Simulation summary

r²SCAN run on near-interfacial V_O defect with one H atom added, a-Al2O3 on a-SiO2, a-Al2O3 side of interface 1, d = 2.6 Å (remark: one site in one model; the passivant doesn't stay bonded at the defect; includes a wider rearrangement of the stack; its depth differs with its charge; the same calculation in HSE06 missed its lab check) finished: transition level above valence band of amorphous Al2O3 (+3/+1) = 1.74 eV
r2SCAN+rVV10//rev-vdW-DF2 run on reaction Ir(MeCp)(cod)* + O* → Ir(MeCp)* + cyclo[CH(O)CH2CH2CHCHCH2CH2CH]* on Ir(111) precovered with 7.4 O per nm², 1.61 nm² cell, cod: 1,5-cyclooctadiene (remark: the same calculation in rev-vdW-DF2 missed its lab check on clean surfaces' barriers; includes a transfer of charge that depends on the cell, and is probably overstated; DFT didn't follow the whole path) finished: activation barrier from the separately adsorbed reactants = 2.39 eV